Simulation summary

Q: What does HSE06 give for a single Cl atom adsorbed on a free-standing 2H-WS2 monolayer at +4% biaxial strain (remark: not checked against measurements)?
A: The formation energy when neutral (from Cl2 gas) is 0.77 eV.

Task: estimate the rev-vdW-DF2 result for Mo_W in free-standing monolayer 2H-WSe2 under 2% biaxial tensile strain (remark: a lower bound, as the guest's own compounds aren't counted; not checked against measurements).
Answer: formation energy when neutral (W-rich, with Mo from bcc Mo) -0.39 eV and formation energy when neutral (Se-rich, with Mo from bcc Mo) -1.84 eV

Q: What does HSE06 give for vanadium on Mo's site beside O on Te's site in free-standing monolayer 2H-MoTe2 (remark: a hybrid suits the metal reservoir poorly; not checked against measurements)?
A: The formation energy when neutral (from bcc V, O2 gas, bcc Mo and solid Te) is -1.69 eV.

Task: estimate the rev-vdW-DF2 result for Se-site Ti in free-standing InSe single layer (remark: the same atoms are lower as another defect; a lower bound, as the guest's own compounds aren't counted; not checked against measurements).
Answer: formation energy when neutral (In-rich, with Ti from hcp Ti) 2.89 eV and formation energy when neutral (Se-rich, with Ti from hcp Ti) 3.78 eV